DFT results

stage-1 rubidium graphite by r2SCAN meta-GGA → ε″ (interband, 0.5 eV) 15, ε″ (interband, 0.75 eV) 8.4, ε″ (interband, 1 eV) 2.3, ε″ (interband, 1.25 eV) 1.2, ε″ (interband, 1.5 eV) 0.70, ε″ (interband, 2 eV) 0.36
Ac2CdCl8 [C2/m] by r²SCAN+rVV10 → distance between the nearest cadmium and chlorine atoms 2.62 angstrom, distance between the nearest actinium and chlorine atoms 2.86 angstrom
Ni7P4Zr3 [C2/m] by r2SCAN meta-GGA → (ρλ)_max (worst transport axis) 39.6 ×10⁻¹⁶ Ω m²
(NH4)2NaFeF6 [Fm-3m] by r²SCAN+U → largest sphere-integrated spin magnetic moment 4.07 μ_B
F12K2OZr3 [R-3m] by r2SCAN meta-GGA → K0 63 GPa
Rb3NaMn2Cl8 [P-3m1] by r²SCAN+U+rVV10 → conduction-band effective mass 0.59 m_0
Ag11Ba3 [Immm] by r2SCAN meta-GGA → average QTAIM charge of Ba 1.27 e, average QTAIM charge of Ag -0.35 e
C20H12N2O4Pb [P-1] by HSE06 hybrid DFT → calculated smallest direct gap 3.41 eV, calculated electronic band gap Eg with SOC included 3.39 eV, calculated minimum direct band gap with spin-orbit coupling 3.39 eV
Ag11Sr3 [Immm] by r2SCAN meta-GGA → ε″ (interband, 3 eV) 3.2, ε″ (interband, 5 eV) 3.7
GeS7Sb4 [P-3m1] by r²SCAN+rVV10 → basal-plane hole effective mass 0.55 m_0, hole effective mass along [001] 0.54 m_0
PtS3Te4Y8 [R-3m] by r²SCAN+rVV10 → average Bader volume of Y 16.2 Å³, average Bader volume of Pt 36.2 Å³, average Bader volume of Te 39.2 Å³, average Bader volume of S 28.5 Å³
C22H36N4O8 [P-1] by r²SCAN+rVV10 shifted to the HSE06 gap → static refractive index n(0) 1.65, electronic dielectric constant 2.73, index of refraction n for 589 nm light 1.68, long-wavelength Δn 0.182, Δn at 589 nm 0.210, Abbe number Vd 34
IrNiO6Sr2 [P1] by r²SCAN+U shifted to the HSE06 gap → static refractive index n(0) 2.52, electronic dielectric constant 6.37, index of refraction n for 589 nm light 3.07, long-wavelength Δn 0.066, Δn at 589 nm 0.314, direct-transition absorption onset at α = 1 × 10⁴ cm⁻¹ 2.01 eV
Co3S2Se2V [Cmm2] by r2SCAN meta-GGA → hole effective mass along b 1.9 m_0, a-axis hole mass mh,a 5.5 m_0, hole effective mass along [001] 9.0 m_0
FeIrPt2 [Cmmm] by r2SCAN meta-GGA → lightness in the CIE L*a*b* color space 86, color coordinate a* -1, yellowness (b*) 1, CIELAB chroma 1
Al5Co4Zn [P4/mmm] by r2SCAN meta-GGA → K0 153 GPa
DyO6RhSr3 [R-3c] by r2SCAN meta-GGA → average Bader volume of Sr 16.2 Å³, average Bader volume of Dy 14.0 Å³, average Bader volume of Rh 11.5 Å³, average Bader volume of O 13.7 Å³
CsO8Se2Tl [R-3] by HSE06 hybrid DFT → calculated smallest direct gap 4.00 eV, calculated electronic band gap Eg with SOC included 3.86 eV, calculated minimum direct band gap with spin-orbit coupling 3.99 eV
CrCsO7V2 [P2/c] by r²SCAN+U → K0 69 GPa
Ag4ScSn [P6/mmm] by r2SCAN meta-GGA → volume 19.4 Å³/atom
K2TlPaTe4 [P2/m] by r²SCAN+rVV10 → K 3p orbital occupancy per atom 6.0, mean energy of the filled potassium 3p states measured from the valence band edge -14.19 eV, Tl 6s orbital occupancy per atom 1.9, mean energy of the filled thallium 6s states measured from the valence band edge -4.40 eV, Tl 6p orbital occupancy per atom 1.2, Pa 6d orbital occupancy per atom 2.8
TlLa7Cl12 [R-3] by r²SCAN+rVV10 → Tl 6p orbital occupancy per atom 2.2, mean energy of the filled thallium 6p states measured from the valence band edge -1.37 eV, Cl 3p orbital occupancy per atom 5.4, mean energy of the filled chlorine 3p states measured from the valence band edge -5.95 eV
Hf9Ni11 [I4/m] by r2SCAN meta-GGA → Hf 5d orbital occupancy per atom 3.2, EF-referenced center of mass of the occupied Hf 5d partial DOS -2.76 eV, Ni 3d orbital occupancy per atom 8.8, EF-referenced center of mass of the occupied Ni 3d partial DOS -2.36 eV
AgAu6Zn2 [C2/m] by r2SCAN meta-GGA → free-carrier plasma energy without interband screening 7.81 eV, lowest of the three principal unscreened plasma energies 7.07 eV, LSPR quality factor −ε′/ε″ (λ = 633 nm) 3.5, total solar absorptance of an opaque surface 19 %, luminous transmittance T_lum for a 10 nm thin film 50 %, energy width ΔE of the hyperbolic window 0.00 eV